Calculations on the (100) surface plane of In2Al3Sb5 [I-4m2, no. 119] (film 4.5 angstroms in thickness) with GGA-PBEsol yield a surface energy γ of 0.47 J/m².
With r2SCAN+rVV10, we obtain for the (11-20) surface plane of Ru3Ir2Ni [P3m1, no. 156] (film 8.1 angstroms in thickness) (remark: doubtful: it includes the strain energy of another functional's geometry) a surface energy γ of 3.68 J/m².
Calculations on the (10-11) surface plane of Ir3Cu2 [R-3m, no. 166] (film 9.2 angstroms in thickness) with HSE12s (remark: doubtful: it includes the strain energy of another functional's geometry) yield a surface energy γ of 2.55 J/m².
Calculations on the (11-20) surface plane of InGa4Bi [P6/mmm, no. 191] (film 4.7 angstroms in thickness) with PET-OMat-S (machine-learned potential) yield a surface energy γ of 0.34 J/m².
With HSE06, we obtain for the (110) surface of CaLaZn [I4mm] (5.1 Å film) (remark: doubtful: it includes the strain energy of another functional's geometry) a surface energy γ of 0.68 J/m².
Calculations on the (11-20) surface of PdNiAuIn2 [P3m1] (6.5 Å film) with HSE06 (remark: doubtful: it includes the strain energy of another functional's geometry) yield a surface energy γ of 1.00 J/m².
With SevenNet-l3i5 (machine-learned potential), we obtain for the (010) surface of Ga2GeO5 [Cmcm] (9.8 Å film) a surface energy γ of 0.94 J/m².
With AM05, we obtain for the (110) surface plane of Nb2W2Mo [Fmm2, no. 42] (film 7.8 angstroms in thickness) (remark: doubtful: it includes the strain energy of another functional's geometry) a surface energy γ of 3.46 J/m².